Formula; Space group; Case; Functional; Remark; Result
gallium antimonide; I-4m2; -; WC; -; "DOS within ~0.2 eV of EF 0.394 states/eV per atom; average electron speed at the Fermi level 11.88 10⁵ m/s"
Sn5Ge3Pb2; Cm; -; PBE; -; DOS within ~0.2 eV of EF 0.138 states/eV per atom
TiGeSi; Fdd2; -1.6% (001) biaxial strain; r²SCAN; -; DOS within ~0.2 eV of EF 0.326 states/eV per atom
Co-Ir compound Co7Ir3; P3m1; -; PBEsol; -; "DOS within ~0.2 eV of EF 1.113 states/eV per atom; spin polarisation near the Fermi level -17.31 %; largest atomic spin magnetic moment 1.846 μB"
TiSSe; R3m; using the MoSSe cell parameters; PBE+D3(BJ); -; "DOS within ~0.2 eV of EF 0.391 states/eV per atom; average electron speed at the Fermi level 2.084 10⁵ m/s"
Ta3Nb3Pb2; R32; -; LDA; -; DOS within ~0.2 eV of EF 1.229 states/eV per atom
Sn3SSe5; P3m1; using the Pt3SSe5 cell parameters; optB88-vdW; -; DOS within ~0.2 eV of EF 0.178 states/eV per atom
Pd-Mg-Al compound Pd3Mg3Al2; Pmm2; using the Pd3Cd3Al2 cell parameters; r²SCAN; -; DOS within ~0.2 eV of EF 0.333 states/eV per atom
ScBN2; P4/mmm; -; PW91; doubtful; DOS within ~0.2 eV of EF 0.163 states/eV per atom
Li-Mg-Ga compound LiMg2Ga; Fm-3m; -; PBE; -; "DOS within ~0.2 eV of EF 0.283 states/eV per atom; average electron speed at the Fermi level 6.864 10⁵ m/s; unscreened plasma energy averaged over polarisation directions 4.438 eV; bulk resistivity × MFP, directional mean 18.70 10⁻¹⁶ Ω m²"
SnSi2 (tin silicide); I41/amd; -; r²SCAN+D3(BJ); doubtful; DOS within ~0.2 eV of EF 0.296 states/eV per atom
In2PSb; P3m1; -; r²SCAN; -; DOS within ~0.2 eV of EF 0.027 states/eV per atom
Ru4Mn; R-3m; at 4.5 GPa; LDA; -; "DOS within ~0.2 eV of EF 1.245 states/eV per atom; largest atomic spin magnetic moment 0.001 μB"
δ′-niobium mononitride; P63/mmc; -; PW91; -; DOS within ~0.2 eV of EF 0.200 states/eV per atom
SrSnSe2Te; -; 2D slab; optB86b-vdW; -; DOS within ~0.2 eV of EF 1.040 states/eV per atom
Zr2CS MAX phase; P63/mmc; at 7.5 GPa; SCAN; -; DOS within ~0.2 eV of EF 0.185 states/eV per atom
RuCoNiSi6 (ruthenium cobalt nickel silicide); P3m1; +1.5% (0001) biaxial strain; optB88-vdW; -; DOS within ~0.2 eV of EF 0.384 states/eV per atom
CoNi3GeSi3; Pm; at 1.5 GPa; r²SCAN+rVV10; -; DOS within ~0.2 eV of EF 0.255 states/eV per atom
dihafnium sulfide; P63/mmc; -2.4% (0001) biaxial strain; SCAN; -; DOS within ~0.2 eV of EF 0.446 states/eV per atom
Hf2TaTiN4 (hafnium tantalum titanium nitride); Cmmm; -; PBEsol; -; DOS within ~0.2 eV of EF 0.394 states/eV per atom
RuH3 (ruthenium hydride); R-3c; -; r²SCAN; -; "DOS within ~0.2 eV of EF 0.253 states/eV per atom; spin polarisation near the Fermi level -68.99 %; largest atomic spin magnetic moment 0.495 μB"
Ti-Cu compound TiCu; P-6m2; -; PBEsol; -; "DOS within ~0.2 eV of EF 1.081 states/eV per atom; average electron speed at the Fermi level 2.910 10⁵ m/s"
ZrHfSi2 (zirconium hafnium silicide); P21/m; -; WC; -; DOS within ~0.2 eV of EF 0.245 states/eV per atom
TiO; P42/mmc; at 10 GPa; PBEsol; doubtful; DOS within ~0.2 eV of EF 0.655 states/eV per atom